Calculated properties

When Fe3PtNi4 in P4/mmm (+1% uniaxial strain along [001]) is calculated with WC, the density of states within about 0.2 eV of the Fermi level is 0.751 states/eV per atom, the spin polarisation near the Fermi level is -51.39 % and the largest spin moment on one atom is 2.803 μB.

We ran AM05 on CuAu$_{2}$ in P$\bar{3}$m1 and found that its density of states within about 0.2 eV of the Fermi level is 0.284 states/eV per atom and its mean Fermi velocity is 11.43 10⁵ m/s.

When Ga$_{5}$P$_{2}$Bi$_{3}$ in Imm2 is calculated with GGA-PBE, the density of states within about 0.2 eV of the Fermi level is 0.080 states/eV per atom.

We ran TPSS on NbTaN$_{2}$ in P$\bar{6}$m2 (under uniaxial strain of +4.5% in the [11$\bar{2}$0] direction) and found that its density of states within about 0.2 eV of the Fermi level is 0.069 states/eV per atom.

We ran GGA-PBEsol on VTi$_{2}$ZrSi$_{4}$ in Pmm2 and found that its density of states within about 0.2 eV of the Fermi level is 0.565 states/eV per atom.

When Al$_{2}$CuNi in P4/mmm (biaxially strained by -4.5% in the (110) plane, cell otherwise fixed) is calculated with GGA-PBE, the density of states within about 0.2 eV of the Fermi level is 0.223 states/eV per atom, the mean Fermi velocity is 9.220 10⁵ m/s, the energy relative to the unstrained cell is 61.67 meV/atom and the mean in-plane stress, positive in tension is -19.42 GPa.

We ran GGA-PBEsol on MoNi3 in Pmmn and found that its density of states within about 0.2 eV of the Fermi level is 0.779 states/eV per atom.

When RuPbSr$_{2}$O$_{6}$ in P4/mmm is calculated with GGA-PBE, the density of states within about 0.2 eV of the Fermi level is 0.302 states/eV per atom, the spin polarisation near the Fermi level is -74.21 % and the largest spin moment on one atom is 1.663 μB.

We ran GGA-PBE on a sheet of TaSnTe4 and found that its density of states within about 0.2 eV of the Fermi level is 0.323 states/eV per atom.

We ran GGA-PBEsol on NiCoPd$_{2}$ in P3m1 (with the lattice vectors of Fe$_{2}$CoNi) and found that its density of states within about 0.2 eV of the Fermi level is 0.986 states/eV per atom, its mean Fermi velocity is 3.531 10⁵ m/s, its spin polarisation near the Fermi level is -61.36 % and its largest spin moment on one atom is 1.762 μB.

We ran GGA-PBEsol on MnCo$_{2}$CuGe$_{2}$ in P$\bar{3}$m1 (shear strain of +2.25% between the [1$\bar{1}$00] and [0001] directions) and found that its density of states within about 0.2 eV of the Fermi level is 0.794 states/eV per atom, its spin polarisation near the Fermi level is -18.22 %, its largest spin moment on one atom is 2.819 μB, its energy relative to the unstrained cell is 0.579 meV/atom and its shear stress is 0.696 GPa.

We ran GGA-PBEsol on AlTa in Cmmm and found that its density of states within about 0.2 eV of the Fermi level is 0.455 states/eV per atom.

When ThZn2 in P6/mmm (on the lattice of ThNi2) is calculated with r2SCAN+rVV10, the density of states within about 0.2 eV of the Fermi level is 0.951 states/eV per atom.

We ran GGA-PBE on VNbS$_{4}$ in P$\bar{6}$m2 and found that its density of states within about 0.2 eV of the Fermi level is 0.621 states/eV per atom, its spin polarisation near the Fermi level is -18.43 % and its largest spin moment on one atom is 0.774 μB.

We ran GGA-PBEsol on VNbO4 in Cmmm (-0.5% biaxial strain in the (001) plane) and found that its density of states within about 0.2 eV of the Fermi level is 0.576 states/eV per atom, its spin polarisation near the Fermi level is 84.25 %, its largest spin moment on one atom is 1.495 μB, its energy relative to the unstrained cell is 0.740 meV/atom and its mean in-plane stress, positive in tension is -1.881 GPa.

We ran revPBE on WPb$_{3}$S$_{6}$ in Fm$\bar{3}$m (remark: doubtful) and found that its density of states within about 0.2 eV of the Fermi level is 0.300 states/eV per atom.